First-principles data

crystal  symmetry  case  functional  remark  result  experimental value
ordered W0.25Mo0.75  #123  neutral Mo-on-W antisite (Mo_W), calculated in a cell of 32 atoms  PBEsol  -  average outward breathing displacement of the defect's nearest neighbours -0.003 Å; maximum atomic displacement in the host lattice 0.003 Å  -
titanium tantalum niobium oxide (TiTa2NbO8)  #12  -  PBEsol+U  -  average volume per atom 11 A^3/atom  -
Ge2SSe  P21/m  -  rev-vdW-DF2  -  average volume per atom 22 A^3/atom  -
dyscrasite (Ag3Sb)  #25  with -0.5% equibiaxial strain applied parallel to (001)  LAK  -  D(E) averaged from about 0.4 eV below to about 0.4 eV above EF 0.269 states/eV per atom  -
ε-Cu3Sn  Pmmn  (100) surface, 4.3 Å film  PBEsol  -  D(E) averaged from about 0.2 eV below to about 0.2 eV above EF 0.491 states/eV per atom  -
In3Ga3Sb5P  #157  -  PBEsol  -  average volume per atom 30 A^3/atom  -
ordered Sc0.8Al0.2N  #12  (100)-oriented surface, 18.0-Å-thick slab  r2SCAN  doubtful: so small a gap may close between the k-points  calculated VBM–CBM gap 0.0 eV  -
4H-silicon carbide  #186  (10-10)-oriented surface, H-capped slab of thickness 8.0 Å  PBE+D4  -  electron affinity (EA) 2.0 eV  -
tetragonal molybdenum disilicide  -  (001)-oriented surface, 15.6-Å-thick slab  PBE  doubtful: it includes the strain energy of another functional's geometry  surface energy γ 2.3 J/m²  -
barium manganese germanide (BaMnGe)  #129  (100)-oriented surface, 3.9-Å-thick slab  LDA  -  calculated VBM–CBM gap 0.0 eV  -
D022 VNi3  -  (100)-oriented surface, 7.0-Å-thick slab  PBEsol  -  WF 4.8 eV  -
titanium aluminum carbide (TiAlC2)  #166  neutral Al-on-Ti antisite (Al_Ti), 28-atom supercell, referenced to the pure elements  PBE  -  ΔEf 2.6 eV  -
Mo4S3Se4Te  #156  neutral Mo vacancy defect (Vac_Mo) (site 2 of 4), calculated in a cell of 48 atoms  LDA  doubtful: the moment doesn't fit the electron count, so bands are partly filled on this k-mesh  M_tot per cell 0.560 Bohr magnetons; maximum atom-resolved spin moment 0.061 Bohr magnetons  -
ZnCd3Se2STe  Pm  -  Stillinger-Weber (force field)  -  average volume per atom 27 A^3/atom  -
Ta2WCo9 intermetallic  #166  -  PBE  doubtful: it includes the strain energy of another functional's geometry  ΔHf -0.2 eV per atom  -
Li2SbNbO6  #148  neutral Li vacancy defect (Vac_Li), calculated in a cell of 40 atoms  PBEsol  -  average outward breathing displacement of the defect's nearest neighbours 0.102 Å; maximum atomic displacement in the host lattice 0.103 Å  -
lithium tantalum niobium sulfide (Li2TaNbS6)  #146  -  PBEsol  -  unit-cell edge length a 6.154 Å; unit-cell parameter c 17.43 Å  -
titanium monosilicide (TiSi)  #65  (010)-oriented surface, 8.3-Å-thick slab  LDA (VWN)  doubtful: it includes the strain energy of another functional's geometry  surface energy γ 1.5 J/m²  -
CoNiGeSi  #25  (110)-oriented surface, 4.4-Å-thick slab  r2SCAN  -  WF 4.9 eV  -
SbI3Cl3F5  #1  -  PBE+D3(BJ)  doubtful  unit-cell edge length a 6.279 Å; b-axis length 6.343 Å; unit-cell parameter c 8.146 Å  -
NbSe2  P63/mmc  sheet, 4 layers  r2SCAN+D3(BJ)-ATM  -  cleaving energy 0.3 J/m²  -
half-Heusler ZrCoBi  -  neutral Zr vacancy defect (Vac_Zr), 24-atom supercell, referenced to the pure elements  PBEsol  -  ΔEf 4.0 eV  -
Ge4Si3C  #160  Sn substitutional on Si (Sn_Si) (site 1 of 3), 1 out of 12  PBEsol  -  D(E) averaged from about 0.4 eV below to about 0.4 eV above EF 0.117 states/eV per atom  -
FeCoNi2 intermetallic  #47  (110)-oriented surface, 4.0-Å-thick slab  PW91  -  WF 4.9 eV  -
GeIn2Te4  R-3m  sheet, 2 layers  r2SCAN+rVV10  -  D(E) averaged from about 0.2 eV below to about 0.2 eV above EF 0.199 states/eV per atom  -
cobalt(II,III) oxide (Co3O4)  #227  neutral O vacancy defect (Vac_O), calculated in a cell of 28 atoms  PBEsol  -  average outward breathing displacement of the defect's nearest neighbours -0.080 Å; maximum atomic displacement in the host lattice 0.131 Å  -
zirconium nitride (ZrN)  #164  C substitutional on N (C_N), 1 out of 18  PBEsol  -  substitution energy E_sub 2.1 eV  -
IrRhAl2  P4/mmm  -  r2SCAN+rVV10  -  D(E) averaged from about 0.2 eV below to about 0.2 eV above EF 0.254 states/eV per atom; mean carrier speed at the Fermi energy 4.625 10⁵ m/s  -
barium ruthenium tin oxide (Ba2RuSnO6)  #225  -  r2SCAN  -  maximum atom-resolved spin moment 1.215 Bohr magnetons  -
indium gallium oxide (InGaO3)  #155  -  r2SCAN  doubtful: it includes the strain energy of another functional's geometry  ΔHf -1.9 eV per atom  -
rhombohedral antimony selenide  -  2D slab, 2 layers thick  HSE06  -  electron affinity (EA) 4.8 eV  Sb2Se3 (Pnma): electron affinity = 4.15 eV
W2Ag  Fmmm  (001) surface, 13.9 Å film  r2SCAN  -  D(E) averaged from about 0.2 eV below to about 0.2 eV above EF 0.783 states/eV per atom  -